DFT results

[DFT-r2SCAN] Cu2AgSbTe4 (C2/m) (remark: doubtful: the cell and its end members may not have kept one structure): mixing enthalpy with respect to C2/m Ag₃SbTe₄ and C2/m Cu₃SbTe₄ = 5.750 meV atom⁻¹